Computed values

HSE06 gives antisite nitrogen on the aluminum sublattice in 2H-AlN a PL band width W(300 K) for hole capture by the -1 state of 0.76 eV.
HSE06 + SOC predicts that a GaN/In0.125Al0.375Ga0.5N heterostructure grown on GaN(0001) (remark: the electron barrier from the first layer into the second missed its lab check) has a calculated band gap of In0.125Al0.375Ga0.5N of 3.436 eV.
HSE06 + SOC predicts that mobile holes (h⁺) in half-Heusler TaFeSb has a Seebeck coefficient (1e+18 cm⁻³ doping, 600 K) of 753 μV/K, a Seebeck coefficient (1e+19 cm⁻³ doping, 600 K) of 555 μV/K, a Seebeck coefficient (1e+20 cm⁻³ doping, 600 K) of 358 μV/K and a Seebeck coefficient (1e+21 cm⁻³ doping, 600 K) of 173 μV/K.
r²SCAN predicts that Ba5Sr2 (space group C2/m, #12) has a V/N of 63 Å³ per atom.
r²SCAN gives MgTiNiIr (space group F-43m, #216) a B/G of 3.42, a shear wave velocity of 2.27 km s⁻¹, an average sound velocity of 2.56 km s⁻¹ and a θ_Debye of 316 K.
r²SCAN with HSE06 band edges gives Ga on Si's site in MnAlSi (space group I4mm) (in the growth that favours it most) a formation energy (E_F = E_g/2) of 0.59 eV.
r²SCAN + SOC gives FeRu (space group P4/mmm, #123) a MAE/V of -2.02 MJ/m³ and an E_MAE of -0.33 meV per magnetic atom.
r²SCAN gives Na2ZnS2 (space group Ibam) a hole-polaron mass m_pol of 4.2 m₀.
r²SCAN predicts that BaIrP (space group Cmce, #64) has a size of the Ir NMR quadrupolar coupling C_Q of 935 MHz and a frequency of the uppermost Ir NQR line of 468 MHz.
r²SCAN + SOC gives Co6NiRh (space group Amm2, #38) an orbital moment μ_L of Rh for spins parallel to the a axis of 0.065 μ_B and an orbital moment per Rh atom (M ∥ c) of 0.064 μ_B.
r²SCAN predicts that recoil-free γ-ray resonance absorption by iridium-193 in Y2Ni3IrSi4 (space group P-4m2, #115) has a quadrupolar splitting for Ir of -1.75 mm/s, an electric field gradient V_zz at Ir of -11.3 ×10²¹ V/m² and an asymmetry parameter of the electric field gradient at Ir of 0.00.
r²SCAN+rVV10 gives ThN(100) on top of MgAl2O4(100) (remark: this method failed a lab check: work of separation) a work of separation W_sep of 1.61 J/m^2.
r²SCAN predicts that CaPt2Al9 (space group I41/amd, #141) has an electric field gradient V_zz at Pt of 9.76 ×10²¹ V/m² and an asymmetry parameter of the electric field gradient at Pt of 0.50.
r²SCAN gives a neutral Ge vacancy in Cu2GeS3 (space group Imm2) (Ge-rich) an unrelaxed defect formation energy of 2.48 eV.
r²SCAN predicts that Sr2AuAl7 (space group P-4m2, #115) has a size of the Au NMR quadrupolar coupling C_Q of 176 MHz and a frequency of the uppermost Au NQR line of 88.2 MHz.
r²SCAN gives Mn3Pt12Au (space group P4/mmm, #123) an electric field gradient V_zz at Au of 3.71 ×10²¹ V/m², an asymmetry parameter of the electric field gradient at Au of 0.00, a size of the Au NMR quadrupolar coupling C_Q of 49.0 MHz and a frequency of the uppermost Au NQR line of 24.5 MHz.